With LDA, we obtain for WInAs3 [R-3c, rhombohedral] (at the lattice parameters of LaWAs3) a density of electronic states g(E) within roughly 0.2 eV on either side of the Fermi level of 0.643 states/eV per atom.

Calculations on Cu2Ni2Co [R3m, rhombohedral] ((0001)-plane biaxial strain: -0.5%) with GGA-PBE yield a density of electronic states g(E) within roughly 0.2 eV on either side of the Fermi level of 0.937 states/eV per atom, a spin polarisation near the Fermi level of -53.35 % and a maximum local spin moment of 1.604 μB.

With GGA-PBE, we obtain for TiMoHfN3 [Imm2, orthorhombic] ((001)-plane biaxial strain: +2%) a density of electronic states g(E) within roughly 0.2 eV on either side of the Fermi level of 0.439 states/eV per atom, an energy relative to the unstrained structure of 12.28 meV per atom and an average in-plane stress (tensile positive) of 9.243 GPa.

Calculations on InAgAu3 [P3m1, trigonal] ((0001)-plane biaxial strain: -2%) with GGA-PBE yield a density of electronic states g(E) within roughly 0.2 eV on either side of the Fermi level of 0.328 states/eV per atom.

Calculations on FeNaAs [P4/nmm, tetragonal] (+2% strain along [001], no Poisson relaxation) with GGA-PBE (remark: doubtful) yield a density of electronic states g(E) within roughly 0.2 eV on either side of the Fermi level of 0.509 states/eV per atom, an energy relative to the unstrained structure of 0.799 meV per atom and an applied uniaxial stress (σ > 0 for tension) of 0.923 GPa.

With LDA, we obtain for TaCuS3 [Amm2, orthorhombic] a density of electronic states g(E) within roughly 0.2 eV on either side of the Fermi level of 0.411 states/eV per atom.

With GGA-PBEsol, we obtain for C54 TiSi2 [Fddd] a density of electronic states g(E) within roughly 0.2 eV on either side of the Fermi level of 0.378 states/eV per atom.

With GGA-PBEsol, we obtain for W2TaGe3Si3 [I4mm, tetragonal] a density of electronic states g(E) within roughly 0.2 eV on either side of the Fermi level of 0.236 states/eV per atom.

Calculations on CuCoNb [Imma, orthorhombic] with GGA-PBEsol yield a density of electronic states g(E) within roughly 0.2 eV on either side of the Fermi level of 1.288 states/eV per atom, a spin polarisation near the Fermi level of 5.22 % and a maximum local spin moment of 0.199 μB.

With revPBE, we obtain for BiNbSnNaO6 [F-43m, cubic] a density of electronic states g(E) within roughly 0.2 eV on either side of the Fermi level of 0.176 states/eV per atom.

Calculations on Pt2Se3Te [P3m1] with r²SCAN yield a density of electronic states g(E) within roughly 0.2 eV on either side of the Fermi level of 0.529 states/eV per atom.

With LDA, we obtain for Co2Mn [P-3m1, trigonal] (uniaxial strain ε = +2% along [1-100]) a density of electronic states g(E) within roughly 0.2 eV on either side of the Fermi level of 1.593 states/eV per atom, a Fermi velocity averaged over the Fermi surface of 2.794 10⁵ m/s, an energy relative to the unstrained structure of 5.439 meV per atom and an applied uniaxial stress (σ > 0 for tension) of 8.776 GPa.

With SCAN, we obtain for Zr2Ni [I4/mcm] (+2.4% biaxial strain in the (001) plane) a density of electronic states g(E) within roughly 0.2 eV on either side of the Fermi level of 1.031 states/eV per atom, an energy relative to the unstrained structure of 12.26 meV per atom and an average in-plane stress (tensile positive) of 4.709 GPa.

With r²SCAN, we obtain for ReMoTe4 [Cm, monoclinic] a density of electronic states g(E) within roughly 0.2 eV on either side of the Fermi level of 0.419 states/eV per atom.

With PW91, we obtain for NbSc2SrO6 [P4/mmm, tetragonal] (pressure: 3 GPa) a density of electronic states g(E) within roughly 0.2 eV on either side of the Fermi level of 0.295 states/eV per atom.

Calculations on CsCl-type InLa [Pm-3m] with rev-vdW-DF2 yield a density of electronic states g(E) within roughly 0.2 eV on either side of the Fermi level of 0.602 states/eV per atom and a Fermi velocity averaged over the Fermi surface of 3.391 10⁵ m/s.

With vdW-DF-cx, we obtain for TaSiC2 [R3m, rhombohedral] a density of electronic states g(E) within roughly 0.2 eV on either side of the Fermi level of 0.384 states/eV per atom and a Fermi velocity averaged over the Fermi surface of 3.731 10⁵ m/s.

Calculations on MoKAsCl2 [P-6m2, hexagonal] (at the lattice parameters of KTiAsCl2) with r²SCAN yield a density of electronic states g(E) within roughly 0.2 eV on either side of the Fermi level of 0.228 states/eV per atom, a spin polarisation near the Fermi level of 1.70 % and a maximum local spin moment of 1.718 μB.

Calculations on BeCo [Pm-3m] with GGA-PBE yield a density of electronic states g(E) within roughly 0.2 eV on either side of the Fermi level of 0.942 states/eV per atom, a Fermi velocity averaged over the Fermi surface of 3.484 10⁵ m/s, a spin polarisation near the Fermi level of -54.35 %, a maximum local spin moment of 0.408 μB, an unscreened plasma energy averaged over polarisation directions of 6.969 eV and a mean ρ_0 × λ over crystal directions of 4.827 10⁻¹⁶ Ω m².

Calculations on HfSSe [P6_3mc, hexagonal] with LDA (remark: doubtful) yield a density of electronic states g(E) within roughly 0.2 eV on either side of the Fermi level of 0.150 states/eV per atom.

With MS2, we obtain for TaV4N5 [P-6m2] (remark: doubtful) a density of electronic states g(E) within roughly 0.2 eV on either side of the Fermi level of 0.099 states/eV per atom.

With WC, we obtain for MnRhGe [P-62m] a density of electronic states g(E) within roughly 0.2 eV on either side of the Fermi level of 0.485 states/eV per atom, a spin polarisation near the Fermi level of -45.32 % and a maximum local spin moment of 3.739 μB.

With LDA, we obtain for PtIrS2Te2 [Cm, monoclinic] ((001)-plane biaxial strain: +1.5%) a density of electronic states g(E) within roughly 0.2 eV on either side of the Fermi level of 0.291 states/eV per atom, an energy relative to the unstrained structure of 3.309 meV per atom and an average in-plane stress (tensile positive) of 1.701 GPa.

Calculations on RhLaGe3 [I4mm, tetragonal] ((110)-plane biaxial strain: -1.5%) with GGA-PBEsol yield a density of electronic states g(E) within roughly 0.2 eV on either side of the Fermi level of 0.340 states/eV per atom, an energy relative to the unstrained structure of 5.418 meV per atom and an average in-plane stress (tensile positive) of -2.907 GPa.

With r²SCAN, we obtain for NbTa5 [P2/m, monoclinic] ((001)-plane biaxial strain: +1.5%, cell clamped out of plane) a density of electronic states g(E) within roughly 0.2 eV on either side of the Fermi level of 1.280 states/eV per atom, an energy relative to the unstrained structure of 10.65 meV per atom and an average in-plane stress (tensile positive) of 6.250 GPa.

Calculations on Al4Ba [I4/mmm, tetragonal] ((001)-plane biaxial strain: +4.5%, cell clamped out of plane) with r²SCAN yield a density of electronic states g(E) within roughly 0.2 eV on either side of the Fermi level of 0.299 states/eV per atom, an energy relative to the unstrained structure of 32.02 meV per atom and an average in-plane stress (tensile positive) of 4.383 GPa.

With r²SCAN, we obtain for PdHfSe4 [P2/m, monoclinic] a density of electronic states g(E) within roughly 0.2 eV on either side of the Fermi level of 0.180 states/eV per atom.

Calculations on Cr3Si-type Ta3Si with LAK yield a density of electronic states g(E) within roughly 0.2 eV on either side of the Fermi level of 0.993 states/eV per atom.

With GGA-PBE, we obtain for HfZr2CN2 [P3m1, trigonal] a density of electronic states g(E) within roughly 0.2 eV on either side of the Fermi level of 0.293 states/eV per atom.

With GGA-PBE, we obtain for Al4RuNiIr2 [Cmmm, orthorhombic] a density of electronic states g(E) within roughly 0.2 eV on either side of the Fermi level of 0.304 states/eV per atom.

With GGA-PBEsol, we obtain for AlLi2PTe [P4/mmm, tetragonal] a density of electronic states g(E) within roughly 0.2 eV on either side of the Fermi level of 0.186 states/eV per atom.

With GGA-PBE, we obtain for Sn4LiNaAs4 [P2/m, monoclinic] ((001)-plane biaxial strain: -1.6%) a density of electronic states g(E) within roughly 0.2 eV on either side of the Fermi level of 0.312 states/eV per atom, an energy relative to the unstrained structure of 3.902 meV per atom and an average in-plane stress (tensile positive) of -1.616 GPa.